Simulation summary

According to r2SCAN+rVV10, the ligand transfer F* + SiCl4 → Cl* + SiFCl3, which hands Cl to a top Zr atom (originally bonded to 6 F; already with 1 Cl in place of as many F) on (100) crystal plane of beta-phase ZrF4, as a surface (1.54 nm² surface cell) has a Bader charge on the reacting Zr atom in the transition state of 2.76 e, a Bader charge on the reacting F atom in the transition state of -0.83 e, a Bader charge on the reacting Si atom in the transition state of 3.02 e and a Bader charge on the reacting Cl atom in the transition state of -0.69 e.